Calculated properties

HSE06 gives K₄ZnAs₂ in R-3m, rhombohedral a calculated least direct gap of 1.49 eV.
r²SCAN predicts that Li₄CrMn₂P₃ in P4/nmm, tetragonal has a largest atomic moment of 3.80 μB, a magnetisation of 0.00 T, a size of the spin polarisation at Fermi level of 0.0 % and a lead of parallel spins over the best other order of -453 meV per magnetic atom.
r²SCAN gives KAuS in Cmcm, orthorhombic a net moment of 0.00 μB/atom.
r2SCANh predicts that BaLu2S4 in Pnma has a calculated least direct gap of 2.63 eV, a density of 5.93 g/cm³ and an energy above competing phases of -79 meV/atom. When it is measured, the density is 5.99 g/cm³ (CaFe2O4 type, X-ray density).
r²SCAN predicts that double perovskite Sr₂MgWO₆ in I4/m, tetragonal has an electronic permittivity by r2SCAN of 4.03.
r2SCAN+rVV10 predicts that KAgTe in P-6m2, hexagonal has a net moment of 0.00 μB/atom.
r²SCAN gives Sr2HfTiO6 in I4/m an energy of formation of -3.54 eV/atom.
r²SCAN gives CeRhPd₂ in P4/mmm, tetragonal a bulk modulus of 156 GPa.
r²SCAN predicts that InGa₃O₃N₂ in P6₃mc, hexagonal has a volume of 11.5 Å³/atom.
r2SCAN+rVV10 gives CaPtO₃ in R-3, rhombohedral a density of 7.46 g/cm³, an energy above competing phases of 94 meV/atom and a cohesive energy of 5.13 eV/atom.
r2SCAN+rVV10 gives BiCu3O2(SeO3)2Cl in Pmmn (remark: the magnetic order is undecided) a net moment of 0.20 μB/atom.
r2SCAN+D4 gives Ti₂Se in R3m, rhombohedral a net moment of 0.00 μB/atom.
PBE gives DyNi4B in P6/mmm (remark: 4f moments left out) a net moment of 0.00 μB/atom. In experiments on it, the saturation moment per atom is 1.37 μB.
r2SCAN+rVV10 predicts that Mn₂O₃F in Cmcm, orthorhombic has a net moment of 0.00 μB/atom.
r²SCAN gives ScCuZnP2 in P-3m1 an energy of formation of -0.80 eV/atom.
r²SCAN predicts that MgP₄ in P2₁/c, monoclinic has a bulk modulus of 63 GPa.
r²SCAN predicts that PbF3 in P42/mcm has a net moment of 0.00 μB/atom.
r²SCAN predicts that Cs₃Sb₃O₈ in P-3m1, trigonal has a density of 5.12 g/cm³, an energy above competing phases of 183 meV/atom and a cohesive energy of 3.82 eV/atom.
r2SCAN+U gives K₂VF₄ in I4/mmm, tetragonal a volume of 15.9 Å³/atom.
an independent-particle absorption spectrum (r2SCAN, shifted to HSE06's gap) gives B2O3 in Fdd2 (gap: HSE06, wavelength: 589, thickness: 500) a Abbe number of 71.6.
HSEsol predicts that Na₃AlP₂ in Ibam, orthorhombic has a calculated band gap of 2.15 eV.
PBE+U gives MnO in Pmn2₁, orthorhombic an energy of formation of -1.98 eV/atom. In the lab, MnO (cubic, Fm-3m) shows a formation enthalpy of -385 kJ/mol (298 K).
r²SCAN gives TlCu₂VO₄ in P-42₁c, tetragonal an energy above competing phases of 21 meV/atom.
r2SCAN+U predicts that LiMg2MnO4 in P4/mmm has a largest atomic moment of 3.62 μB, a magnetisation of 0.65 T, a size of the spin polarisation at Fermi level of 100 % and a lead of parallel spins over the best other order of 60.2 meV per magnetic atom.